First-principles data

According to rev-vdW-DF2//r2SCAN+rVV10, the reaction O-H* + SnEt4 → O-SnEt3* + C2H6 (first ligand exchange) on low-cristobalite SiO2(101) carrying 4.9 single (Q³) SiOH groups per 100 Å² (in-plane supercell area of 1.63 nm²) (remark: r2SCAN+rVV10 missed its lab check on barriers) has a transition-state energy above the adsorbed reactants of 0.90 eV, a barrier height measured from the separated reactants of 0.30 eV, an Ea,rev (from adsorbed products) of 1.94 eV and an overall ΔE‡ including the desorption step (greatest rise from any state to any that follows it) of 0.90 eV.